First-principles data

When chemisorbed O on 1 ML Co/Cu(111) is calculated with BEEF-vdW (VASP, free layers: 2, layers: 4), the O adsorption energy at 1/4 ML is -2.90 eV and the upright O vibration at 1/4 ML is 433 cm⁻¹. When the antimony impurity occupying silicon site 3 in plane 4, surrounded by 4 Si, at an amorphous Ni0.50Si0.50 contact on silicon (sample 4) is calculated with r2SCAN (VASP, unrelaxed, cells: 4, spin orbit: False), the segregation energy from the bulk is -0.8 eV and the shift of the electron barrier is -1.083 eV. When the insertion of B(OCH3) into the H3Si–SnH3 bond is calculated with CCSD(T) at the basis limit, the insertion barrier is 61.42 kJ/mol and the reaction energy is -166.79 kJ/mol. When oxygen on the (0001) face of technetium subjected to -3% strain is calculated with HSE06 (VASP, free layers: 2, k points: 12, layers: 4), the O adsorption energy at 1/4 ML is -3.44 eV and the change in work function at 1/4 ML is 0.44 eV. When the aluminum impurity occupying silicon site 4 in plane 4, surrounded by 4 Si, at an amorphous Ti0.50Si0.50 contact on silicon (sample 9) is calculated with r2SCAN, the volume added by the dopant is 1.48 Å³, the energy left once the dopant is taken out is 0.0014 eV and the volume change left once the dopant is taken out, in size is 0.28 Å³. When O/Ru(1 ML)/Pd(111) (ε = -2%) is calculated with RPA (GPAW, k points: 12), the O adsorption energy at 1/4 ML is -2.81 eV. We ran r2SCAN (VASP, on a learned potential's structure, grain ang: 14, mesh ang: 32, relaxed ang: 10) on a Σ11(113) rhodium grain boundary containing interstitial nitrogen at position 1 in a 2-fold supercell and found that its segregation energy per defect is -0.39 eV. We ran LDA (VASP, on a learned potential's structure, mesh ang: 32) on Mo Σ3(110) twist GB + S_Mo (large-volume site) and found that its segregation energy per defect is -0.68 eV and its boundary energy is 0.11 J/m². We ran HSE06 (VASP, unrelaxed, k points: 2) on the boron impurity occupying silicon site 4 in plane 4, surrounded by 4 Si, at an amorphous Ti0.50Si0.50 contact on silicon (sample 14) and found that its segregation energy from the bulk is -0.79 eV and its shift of the electron barrier is 0.668 eV. When the O/Os(1 ML)/Rh/Os(0001) system subjected to +4% strain is calculated with BEEF-vdW (VASP, free layers: 2, k points: 12, layers: 4), the O adsorption energy at 1/4 ML is -2.94 eV. When B hopping along Si²⁺-Si³⁺-O at a Si(110)/SiO2 interface, model E (entry 42: Si-Si 2.34 Å, Si-O-Si 141°) with charge +1 is calculated with r2SCAN (VASP, on a learned potential's structure), the energy change in the hop is 0.120 eV. When In_Si at the a-Ti0.50Si0.50/Si contact (sample 11, plane 1, site 1, neighbours: 3 Ti, 3 Si) is calculated with r2SCAN (our DFT code, unrelaxed, k points: 4, spin orbit: False), the segregation energy from the bulk is -1.25 eV and the shift of the electron barrier is 0.036 eV. When a Σ17(410) copper grain boundary with sulfur replacing the host atom at the compact site is calculated with r2SCAN, the segregation energy per defect is -0.97 eV, the boundary energy is 0.39 J/m², the excess volume is 0.839 Å and the specific resistance is 0.634 fΩ m². When the Ru(11-21) GB with C_i at site 2 is calculated with r2SCAN, the segregation energy per defect is -0.63 eV, the boundary energy is 0.54 J/m², the excess volume is 0.353 Å and the specific resistance is 0.657 fΩ m². When the Ru(10-12) GB with P_i at site 2 is calculated with r2SCAN (VASP, on a learned potential's structure, cutoff ev: 450, mesh ang: 32, semicore: True), the segregation energy per defect is -1.11 eV. We ran HSE06 (VASP, unrelaxed, k points: 2, spin orbit: False) on In for Ge in plane 4 (site 3, with 2 Ge and 2 Si as neighbours) at a contact of amorphous Ti0.50(Si,Ge)0.50 on Si0.5Ge0.5, sample 10 and found that its segregation energy from the bulk is -0.48 eV and its shift of the electron barrier is 0.682 eV. When Sb for Si in plane 2 (site 1, with 4 Si as neighbours) at a contact of amorphous Ti0.50Si0.50 on Si, sample 14 is calculated with HSE06 with spin–orbit coupling, the segregation energy from the bulk is -0.61 eV and the shift of the electron barrier is -0.022 eV. We ran PET-MAD (a learned potential) on the O/Pt(1 ML)/Ir/Pt(111) system subjected to +2.5% strain and found that its O adsorption energy at 1/4 ML is -2.22 eV, its O adsorption energy from 1/4 to 1/2 ML is -1.67 eV, its O adsorption energy from 1/2 to 1 ML is -0.79 eV and its upright O vibration at 1/4 ML is 424 cm⁻¹. When a Σ27(115) grain boundary in Cu with C at interstitial site 2 is calculated with r2SCAN, the excess volume is 0.531 Å and the specific resistance is 0.702 fΩ m². We ran HSE06 with spin–orbit coupling on Ga for Si in plane 4 (site 1, with 2 Ge and 2 Si as neighbours) at a contact of amorphous Ti0.50(Si,Ge)0.50 on Si0.5Ge0.5, sample 14 and found that its segregation energy from the bulk is -0.43 eV and its shift of the electron barrier is 0.740 eV. We ran BEEF-vdW (VASP, free layers: 2, k points: 12, layers: 4) on chemisorbed O on 1 ML Pt/Pd(111) and found that its O adsorption energy at 1/4 ML is -1.03 eV. We ran CCSD(T) at the basis limit on the insertion of SiHCl into the H3Si–SiHCl2 bond and found that its insertion barrier is 23.65 kJ/mol and its reaction energy is -188.85 kJ/mol. We ran kinetic Monte Carlo on the mean of r2SCAN and BEEF-vdW on O adsorbed on monolayer Mo on W(110) after exposure to 30 L of O2 at 450 K and found that its oxygen coverage is 0.76 ML. We ran HSE06 with spin–orbit coupling on selenium incorporated in the film on the Si site surrounded by 5 Ti and 4 Si atoms (site 8) in wide sample 10 of silicon contacted with amorphous Ti0.50Si0.50 and found that its segregation energy from the bulk is -1.41 eV and its shift of the electron barrier is -0.006 eV.